Q: What does PBE give for Nb3Al5 in Pmmm?
A: The density of states N(E) averaged over approximately E_F ± 0.2 eV is 0.518 states/eV per atom.

Task: estimate the HSE06@PBE result for Sn2GeSiO8 in Pm (-0.75% biaxial strain in the (001) plane).
Answer: computed smallest valence-to-conduction band gap at the same k-point 3.434 eV

Task: estimate the PET-OMat-S (machine-learned potential) result for TiAs in Fm-3m (under biaxial strain of -4.5% in the (001) plane, other dimensions fixed).
Answer: energy difference ΔE with respect to the unstrained lattice 78.55 meV per atom and average in-plane stress (tensile positive) -18.07 GPa

Q: What does PBE+D3(BJ) give for ZrSSe in P6_3mc (remark: doubtful)?
A: The c is 12.24 Å.

Q: What does PBEsol give for PtNiGeSi in Pm?
A: The mean atomic volume is 14.0 A^3/atom.

Task: estimate the SevenNet-l3i5 (machine-learned potential) result for Pb2ZrVS6 in P-3m1 (remark: without LO-TO splitting).
Answer: maximum zone-center phonon frequency (no LO-TO splitting) 365 cm^-1

Task: estimate the PBEsol result for a two-dimensional crystal of ZrSnS2Se2 (+2% uniaxial strain along the shortest lattice vector).
Answer: in-plane strain perpendicular to the loading direction -0.543 %

Task: estimate the LAK result for CrSe in P6_3/mmc.
Answer: magnetization M 0.09 μB per atom